amorphous 2:1:2 indium-gallium-zinc oxide, H atom (of a hydroxyl; nearest O at 1.000 and 1.67 Å; its O has Ga at 2.00 Å (which has 5 O), In at 2.13 Å (5 O), In at 2.47 Å (5 O)) at interstitial H (charge +1; as a hydroxyl; nearest metals Zn at 2.5 Å, Ga at 2.5 Å, Zn at 2.5 Å, In at 2.7 Å and In at 2.7 Å)
functional: HSE06 on r²SCAN geometries
remark: such values missed their lab check, which had only other elements; a learned potential made the glass; includes a lasting rearrangement of the glass
²H C_Q: 0.194 MHz
quadrupolar asymmetry: 0.05

a-GaZnO (Ga:Zn = 1:5), H atom (neighbours Ga at 1.62 Å (which has 3 O), Zn at 1.90 Å (3 O); nearest O at 2.78 and 2.78 Å) at an O vacancy holding one H (charge -1; as H on metal; the missing O was bonded to 2 Ga and 1 Zn; nearest metals Ga at 1.6 Å, Zn at 2.0 Å, Ga at 2.9 Å, Zn at 3.0 Å and Zn at 3.3 Å)
functional: DFT-r2SCAN
remark: such values missed their lab check, which had only other elements; a learned potential made the glass; metals trap two of the electrons, and in HSE06 such forms are almost never as stable as charge +1
²H C_Q: 0.063 MHz
quadrupolar asymmetry: 0.29

a-GaZnO (Ga:Zn = 2:1), H atom (neighbours Ga at 1.59 Å (which has 3 O), Zn at 1.92 Å (4 O); nearest O at 2.52 and 2.72 Å) at an O vacancy holding two H (charge +2; as one H on metal and a hydroxyl; the missing O was bonded to 2 Ga and 1 Zn; nearest metals Ga at 1.7 Å, Zn at 2.0 Å, Ga at 2.5 Å, Zn at 2.9 Å and Ga at 3.1 Å)
functional: LAK on r²SCAN geometries
remark: such values missed their lab check, which had only other elements; a learned potential made the glass; includes a lasting rearrangement of the glass
²H C_Q: 0.076 MHz
quadrupolar asymmetry: 0.28

a-InZnO (In:Zn = 2:1), H atom (neighbours In at 1.74 Å (which has 4 O); nearest O at 2.68 and 2.69 Å) at an O vacancy with one H 3.7 Å away (charge -1; as H on metal; the missing O was bonded to 1 In and 2 Zn; the metals nearest to the vacant site are Zn at 1.7 Å, In at 1.8 Å, Zn at 1.8 Å, Zn at 3.0 Å and In at 3.4 Å)
functional: DFT-r2SCAN
remark: such values missed their lab check, which had only other elements; a learned potential made the glass; it may ionize in a larger cell; metals trap two of the electrons, and in HSE06 such forms are almost never as stable as charge +1
²H C_Q: 0.060 MHz
quadrupolar asymmetry: 0.14